As measured, FeWO4 (P2/c) has a density of 7.549 g/cm³ (ferberite, X-ray).
Task: estimate the DFT-r2SCAN result for ferberite (iron(II) tungstate).
Answer: D_calc 7.62 g/cm^3

Q: What does DD-RSH-CAM with spin-orbit coupling give for ZnTl3Br5 (I4/mcm)?
A: The calculated Eg^dir − Eg (DD-RSH-CAM) is 0.00 eV.